* MgHfF6 [No. 148]: r2SCAN meta-GGA dS/dΩ of the strongest Raman line with ω > 50 cm⁻¹ 12.1 10⁻⁹ per cm and steradian, total Raman scattering efficiency above 50 cm⁻¹ (excluding LO modes) 40.7 10⁻⁹ per cm and steradian, fraction of the total integrated Raman intensity in the strongest peak 30 %, maximum zone-center phonon frequency without the nonanalytic correction 659 1/cm